Computed values

## am-Ga2O3, Ga atom (neighbours O at 1.88, 1.88, 1.91, 2.02 and 2.12 Å; nearest metal Ga at 2.98 Å; 2.51 Å from the defect) at interstitial H (charge 0; as H on metal; nearest metals Ga at 1.8 Å, Ga at 2.5 Å, Ga at 2.5 Å, Ga at 2.8 Å and Ga at 3.0 Å)
LAK on r2SCAN geometries results
remark: a learned potential made the glass; the isotropic part lacks core polarization; this form is never the stable one in HSE06
isotropic ⁶⁹Ga hyperfine coupling: -36.4 MHz
principal ⁶⁹Ga hyperfine value (smallest in size): -35.1 MHz
principal ⁶⁹Ga hyperfine value (middle in size): -36.5 MHz
principal ⁶⁹Ga hyperfine value (largest in size): -37.6 MHz

## amorphous InGaZnO4 cooled from the melt at 3 K/ps, Ga atom (neighbours O at 1.82, 1.86 and 1.86 Å; nearest metal Zn at 2.96 Å; 2.03 Å from the defect) with the most spin in its sphere at an O vacancy holding one H (charge 0; as H on metal; the missing O was bonded to 1 In, 1 Ga and 1 Zn; nearest metals Ga at 2.0 Å, In at 2.0 Å, Zn at 2.1 Å, Zn at 2.8 Å and Ga at 3.0 Å)
r²SCAN results
remark: not checked against measurements; a learned potential made the glass; it may ionize in a larger cell; this method's Ga and In couplings were 30 to 70% too small in two measured radicals; the isotropic part lacks core polarization; this form is never the stable one in HSE06
isotropic ⁶⁹Ga hyperfine coupling: 1649 MHz
principal ⁶⁹Ga hyperfine value (smallest in size): 1594 MHz
principal ⁶⁹Ga hyperfine value (middle in size): 1597 MHz
principal ⁶⁹Ga hyperfine value (largest in size): 1757 MHz